| Formula | Space group | Theory | Magnetic moment [μB per atom] |
|---|---|---|---|
| Ta7MoN8 | P-62m | r2SCAN | 0.00 |